DFT results

Calculations on orthorhombic Al6 Mn1 in No. 63 with HSEsol yield a density of states within about 0.4 eV of the Fermi level of 0.209 states/eV per atom. With vdW-DF-cx, we obtain for B substituting for C in Ti2GaC MAX phase in P63/mmc (1 in 8) a density of states within about 0.4 eV of the Fermi level of 0.415 states/eV per atom. With DFT (PBEsol), we obtain for Rh substituting for Si in Mn3Si in Fm-3m (12.5% Rh) (remark: doubtful) a density of states within about 0.4 eV of the Fermi level of 1.038 states/eV per atom, a spin polarisation near the Fermi level of 51.74 %, a net spin moment of the cell of 8.192 μB and a largest spin moment on one atom of 2.097 μB. With DFT-LDA, we obtain for Br substituting for Se in hexagonal C2 Hf4 Se1 Sn1 in No. 187 (sublattice concentration 1/4) a density of states within about 0.4 eV of the Fermi level of 0.309 states/eV per atom. Calculations on Fe2PtNi9 in Cmmm with r2SCAN meta-GGA yield a density of states within about 0.4 eV of the Fermi level of 0.855 states/eV per atom, a spin polarisation near the Fermi level of -64.30 % and a largest spin moment on one atom of 3.142 μB. With HSE06 hybrid DFT, we obtain for Sb substituting for Sn (site 6 of 6) in monoclinic Ge2 Sn3 in No. 8 (sublattice concentration 1/18) a density of states within about 0.4 eV of the Fermi level of 0.377 states/eV per atom. With DFT-LDA, we obtain for neutral As on the N site (next to 3 Ga and 1 In) in monoclinic As2 Ga3 In1 N2 in No. 6 (32-site supercell) a density of states within about 0.4 eV of the Fermi level of 0.089 states/eV per atom. With DFT (PBEsol), we obtain for a neutral vacancy on the Fe sublattice (next to 3 Fe, 1 Mn and 8 Ni) in monoclinic Fe3 Mn1 Ni4 in No. 10 (32-site supercell) (remark: doubtful) a density of states within about 0.4 eV of the Fermi level of 0.998 states/eV per atom, a spin polarisation near the Fermi level of -13.85 %, a net spin moment of the cell of 42.67 μB and a largest spin moment on one atom of 3.110 μB. Calculations on Fe substituting for Cr (12-fold site) in cubic C6 Cr23 in No. 225 (sublattice concentration 1/23) with MS0 yield a density of states within about 0.4 eV of the Fermi level of 0.703 states/eV per atom. Calculations on Pb substituting for Al in monoclinic Al1 Fr2 Sb2 in No. 15 (sublattice concentration 1/6) with DFT (PBEsol) (remark: doubtful: the average over energy may be far from the value at the Fermi level itself, and can even change the other way) yield a density of states within about 0.4 eV of the Fermi level of 0.735 states/eV per atom. Calculations on Mn substituting for Al (site 1 of 2) in D022 vanadium trialuminide (6.67% Mn-doped) with r2SCAN meta-GGA yield a density of states within about 0.4 eV of the Fermi level of 0.352 states/eV per atom, a spin polarisation near the Fermi level of -24.95 %, a net spin moment of the cell of 6.002 μB and a largest spin moment on one atom of 3.672 μB. Calculations on a neutral H interstitial in ZrTi2VN4 in F222 (32-atom cell) with r2SCAN-L yield a density of states within about 0.4 eV of the Fermi level of 0.412 states/eV per atom, a spin polarisation near the Fermi level of 3.93 %, a net spin moment of the cell of 0.364 μB and a largest spin moment on one atom of 1.633 μB. With DFT (PBEsol), we obtain for Co substituting for Cu in NiCu2Al3 in P4/mmm (1 in 8) a density of states within about 0.4 eV of the Fermi level of 0.270 states/eV per atom. Calculations on Ni substituting for Rh (8-fold site) in rhombohedral Ga3 Rh4 Sc1 in No. 166 (sublattice concentration 1/16) with HSE06 hybrid DFT yield a density of states within about 0.4 eV of the Fermi level of 0.241 states/eV per atom. Calculations on tetragonal Ru9 Ta2 W1 in No. 123 with v2-sregTM yield a density of states within about 0.4 eV of the Fermi level of 1.048 states/eV per atom. With DFT (PBEsol), we obtain for Nb substituting for Ti in trigonal Co2 Ni1 Si5 Ti1 in No. 156 (sublattice concentration 1/4) a density of states within about 0.4 eV of the Fermi level of 0.400 states/eV per atom. Calculations on a neutral vacancy on the Fe sublattice in rhombohedral Fe1 Ge1 Ni2 O6 in No. 146 (40-site supercell) with DFT (PBEsol) yield a density of states within about 0.4 eV of the Fermi level of 0.401 states/eV per atom, a spin polarisation near the Fermi level of -28.02 %, a net spin moment of the cell of 21.98 μB and a largest spin moment on one atom of 3.692 μB. Calculations on As substituting for Sb (site 1 of 2) in Sc8BiSb5 in I-4 (1 in 10) with AM05 yield a density of states within about 0.4 eV of the Fermi level of 0.962 states/eV per atom. Calculations on Li substituting for Pd in tetragonal Pd1 Sr2 in No. 139 (sublattice concentration 1/9) with r2SCAN meta-GGA yield a density of states within about 0.4 eV of the Fermi level of 0.670 states/eV per atom. With HSE06 hybrid DFT, we obtain for trigonal Ca1 O6 Rh2 in No. 162 a density of states within about 0.4 eV of the Fermi level of 0.260 states/eV per atom, a spin polarisation near the Fermi level of -100 % and a largest spin moment on one atom of 0.851 μB. With HSE06 hybrid DFT, we obtain for cubic As7 Re3 in No. 229 a density of states within about 0.4 eV of the Fermi level of 0.377 states/eV per atom. Calculations on Bi substituting for Te (next to 3 Ag and 1 Te) in Ag2Te2S in P-1 (1 in 12) with r2SCAN+D3(BJ) yield a density of states within about 0.4 eV of the Fermi level of 0.362 states/eV per atom. With r2SCAN meta-GGA, we obtain for a neutral Ag vacancy (site 2 of 3) in Ag5Al3 in C2/m (24-atom cell) a density of states within about 0.4 eV of the Fermi level of 0.248 states/eV per atom. With DFT (PBEsol), we obtain for SrAgSi in P63/mmc a density of states within about 0.4 eV of the Fermi level of 0.721 states/eV per atom. Calculations on orthorhombic Fe4 Ga1 V3 in No. 47 with DFT-LDA (remark: doubtful: the run may have ended in a false, metastable or unconverged electronic or spin state) yield a density of states within about 0.4 eV of the Fermi level of 1.632 states/eV per atom and a largest spin moment on one atom of 0.000 μB. With DFT (PBEsol), we obtain for orthorhombic Ag1 Al2 Cu1 Ti2 in No. 38 a density of states within about 0.4 eV of the Fermi level of 0.823 states/eV per atom, a spin polarisation near the Fermi level of -5.54 % and a largest spin moment on one atom of 0.957 μB. Calculations on neutral Sn on the Cu site (site 1 of 4) in trigonal Au2 Cu4 Pd1 Sn5 in No. 156 (36-site supercell) with r2SCAN+SOC yield a density of states within about 0.4 eV of the Fermi level of 0.387 states/eV per atom. Calculations on monoclinic Ag3 Cu1 Pd4 in No. 12 with TM yield a density of states within about 0.4 eV of the Fermi level of 0.613 states/eV per atom. Calculations on Al substituting for Au in orthorhombic Au2 Te2 Y7 in No. 44 (sublattice concentration 1/6) with DFT (PBEsol) yield a density of states within about 0.4 eV of the Fermi level of 0.967 states/eV per atom. With HSE06 hybrid DFT, we obtain for trigonal C2 N4 Ta3 W3 in No. 156 a density of states within about 0.4 eV of the Fermi level of 0.131 states/eV per atom. Calculations on N substituting for C (next to 6 Ti) in rhombohedral C7 Nb4 Ta1 Ti2 in No. 166 (14.3% N-doped) with HLE17 yield a density of states within about 0.4 eV of the Fermi level of 0.398 states/eV per atom. With r2SCAN-L, we obtain for Pb substituting for Sb in cubic Ni3 Sb1 in No. 223 (sublattice concentration 1/8) a density of states within about 0.4 eV of the Fermi level of 1.224 states/eV per atom.